DFT results

formula & symmetry & system & theory & remark & result \\
\hline
nickel monoaluminide & Pm$\bar{3}$m, cubic & unsupported nanowire of diameter 0.56 nm with its axis along [100], made, 6 atoms per unit cell, composition Al$_3$Ni$_3$ & r2SCAN & magnetic here, unlike the bulk, perhaps spuriously; functionals differ widely on its moments; its moments gain little, and may vanish with more k-points & density of states at the Fermi level 0.551 states/(eV atom) \\
reaction Al(N(CH3)2)(iPr-amd)* → Al(iPr-amd)* + N(CH3)2* on Al/Co-terminated CoAl(110) & - & iPr-amd: N,N'-diisopropylacetamidinate & harmonic transition-state theory on RPBE//rev-vdW-DF2 & - & log10 of the forward rate constant in s⁻¹ at 200 °C 3.8; log10 of the forward rate constant in s⁻¹ at 300 °C 5.4; log10 of the forward rate constant in s⁻¹ at 400 °C 6.5; log10 of the reverse rate constant in s⁻¹ at 300 °C, per site at unit coverages 5.1 \\
amorphous SiO2 of low density & - & one He atom, at one cell's lowest site, centred 3.08 Å from the nearest atom of the undisturbed glass, closest contact He to O 3.09 Å & rev-vdW-DF2 on r2SCAN+rVV10 geometries & not checked against measurements; the glass is a bond-switching model & insertion energy (from the gas phase, negative when bound) -0.04 eV \\
SnS monolayer (SnS structure type) & - & at +4% biaxial strain, in a form with the polar displacement turned along the zigzag axis, on the polar form's lattice & PBEsol & not checked against measurements & ΔE vs. the polar structure 10.77 meV per 4-atom cell \\